Crystal & Symmetry & Case & Functional & Remark & Result \\
\hline
zinc-blende GaP & F-43m & interstitial He, in the lowest form on its migration path & r2SCAN & not checked against measurements & isotropic principal value of the elastic dipole (positive if it expands the crystal) (charge 0) 2.4 eV \\
bcc W & - & Vac_W–Mo_W pair, ground-state configuration along the migration path & PBEsol & a rival form or path lies close; this method missed its lab check & isotropic principal value of the elastic dipole (positive if it expands the crystal) -11.7 eV \\
zincblende ZnS & F-43m & Beᵢ defect, ground-state configuration along the migration path & DD-r²SCAN & not checked against measurements & isotropic principal value of the elastic dipole (positive if it expands the crystal) (charge +2, Fermi level at the valence band top) 8.8 eV \\
cubic InP & F-43m & Cr_In defect, energetically preferred configuration in each charge state & DD-r²SCAN & - & isotropic principal value of the elastic dipole (positive if it expands the crystal) (charge +1, Fermi level at the valence band top) -5.3 eV \\